Calculated properties

CaNiPN (P4/nmm), (100) surface, 9.0 Å film by HSEsol (remark: doubtful: it includes the strain energy of another functional's geometry) -> surface energy 1.41 J m⁻²
tetragonal MgMnCu2S4(100) surface (I-42m), 8.0 Å film by r²SCAN -> surface energy 0.98 J m⁻²
monoclinic Ga2AlBAs4(010) surface (Cm), 7.7 Å film by r²SCAN -> EA 4.24 eV
tetragonal Co3Ga2 (P4/mmm) by PET-OMat-S (machine-learned potential) -> lowest q = 0 optical phonon frequency ν_opt (minus sign if imaginary) 76.56 cm⁻¹
rhombohedral Hf4C3(11-20) surface (R-3m), 8.2 Å film by rVV10 -> vacuum work function 3.64 eV
monoclinic RhSbSe4 (C2/m), two-dimensional structure, 3 layers by N12 -> EA 4.51 eV
SrMgZnGa2 (I-4m2), Ge substituting for Ga, 1 in 10 by GGA-PBEsol -> average DOS within approximately ±0.4 eV of the Fermi level 0.376 states/eV per atom
monoclinic Cu2CdGeS3Se (Cm) by GGA-PBEsol -> volume 20.1 Å³/atom
BaPdGe (P213) by HISS -> calculated electronic band gap 0.00 eV
monoclinic MgO8Cl2 (P21/c), nitrogen on the oxygen site (N(O)) (site 4 of 4), 1 in 32 by DD-PBE0 (remark: doubtful) -> calculated widest band gap in the vicinity of the Fermi level 5.742 eV
hexagonal Sc2SbTe (P63/mmc) by GGA-PBEsol -> bulk modulus B0 72 GPa
cubic Ba2AuP (Fm-3m) by PET-MAD-S 1.6+D3(BJ) (machine-learned potential) -> polycrystalline longitudinal sound velocity 3.318 km/s, aggregate shear-wave velocity VS 1.870 km/s, Debye temperature from elastic wave velocities 199.5 K
rhombohedral Li2CaAg2As2(10-11) surface (R-3m), 3.7 Å film by HISS (remark: doubtful: it includes the strain energy of another functional's geometry) -> surface energy 0.91 J m⁻²
monoclinic ZrTi5C6(010) surface (C2/m), 9.3 Å film by HSE (remark: doubtful: it includes the strain energy of another functional's geometry) -> surface energy 3.96 J m⁻²
Ni8Cu (I4/mmm) by r²SCAN -> formation enthalpy 0.03 eV atom⁻¹
tetragonal Cs3MnH5 (I4/mcm) by PBEsol+DMFT -> maximum dynamically screened moment of a d shell in the paramagnetic state 4.723 μ_B, instantaneous d-shell moment (maximum over sites) 4.753 μ_B
trigonal Ti6GeSi2 (P31m) by HSEsol -> average DOS within approximately ±0.4 eV of the Fermi level 0.446 states/eV per atom
tetragonal CaCuAl (I4/mmm), neutral copper interstitial (Cu(i)), 30-atom cell, from the pure elements by r2SCAN+rVV10 -> energy of formation 0.76 eV
triclinic InAlSe2(110) surface (P-1), 14.1 Å film by HSE -> calculated electronic band gap 1.41 eV
orthorhombic VMo (Pmmn) by HSE -> formation enthalpy -0.11 eV atom⁻¹
CoAu5, slab cut parallel to the (101) plane, about 11 Å thick ({331} on the underlying cubic axes), with Zn for the outermost Au by HSE12 -> average DOS within approximately ±0.2 eV of the Fermi level 0.248 states/eV per atom, spin polarization around the Fermi energy -14.72 %, largest on-site spin moment 2.481 μ_B
hexagonal VCo7 (P-6m2), neutral vanadium on the cobalt site (site 2 of 3), 24-atom cell, V-rich by r²SCAN (remark: doubtful) -> energy of formation 0.52 eV
monoclinic Mg2Ru2P (C2/m), neutral oxygen at an interstitial site (O(i)), 30-atom cell by AM05 -> average DOS within approximately ±0.4 eV of the Fermi level 0.414 states/eV per atom
trigonal Co2Ag3Cu(11-20) surface (P3m1), 5.4 Å film by r²SCAN -> vacuum work function 4.19 eV
rhombohedral Zn (R-3m), substitutional cadmium impurity (Cd(Zn)) (site 1 of 2), 8.33% Cd by r²SCAN (remark: doubtful: the k-mesh, or the interpolation on it, may be too coarse) -> length of lattice vector a 2.614 Å, cell parameter along the c axis 23.53 Å, average distance from the dopant site to its 12 nearest neighbors 2.851 Å, ΔV/V (per-atom volumes) 8.933 %
TaNbCrRu, slab cut parallel to the (110) plane, about 11 Å thick, with V for the outermost Cr by GGA-PBEsol -> average DOS within approximately ±0.2 eV of the Fermi level 0.929 states/eV per atom, spin polarization around the Fermi energy 0.45 %, largest on-site spin moment 0.902 μ_B
trigonal Hf2ZrNbS8 (P3m1), arsenic on the sulfur site (As(S)) (site 1 of 8), 1 in 24 by HSE06+D3(BJ) -> average DOS within approximately ±0.4 eV of the Fermi level 0.199 states/eV per atom
rhombohedral SrAg2Zn(11-20) surface (R3m), 4.5 Å film by HSE (remark: doubtful: it includes the strain energy of another functional's geometry) -> surface energy 0.63 J m⁻²
monoclinic Hf2ZrFe4Ge4 (C2/m), neutral hafnium on the germanium site (Hf(Ge)) (6-fold site), 33-atom cell by r2SCAN+rVV10 -> net spin magnetic moment per cell 22.97 μ_B, largest on-site spin moment 2.608 μ_B
orthorhombic Mg2SiO4 (Cmc21), bismuth on the magnesium site (Bi(Mg)) (4-fold site), 1 in 20 by r²SCAN -> net spin magnetic moment per cell 1 μ_B, largest on-site spin moment 0.099 μ_B
triclinic In2AlGaSe4 (P1) by r²SCAN -> polycrystalline shear modulus in the Voigt-Reuss-Hill approximation 10.43 GPa, modulus of elasticity (Hill average) 26.11 GPa, highest phonon frequency at q = 0 for the cell used in the calculation 383.5 cm⁻¹, mixing enthalpy with respect to P-1 InAlSe2 and P-1 InGaSe2 1.683 meV per atom, Poisson's ratio (Voigt–Reuss–Hill average) 0.253, polycrystalline longitudinal sound velocity 2.568 km/s
kesterite-type Cu2ZnSnSe4, cobalt on the copper site (Co(Cu)) (site 1 of 2), 1 in 8 by r2SCAN+rVV10 (remark: doubtful: the moment doesn't fit the electron count, so bands are partly filled on this k-mesh) -> net spin magnetic moment per cell 2.409 μ_B, largest on-site spin moment 2.245 μ_B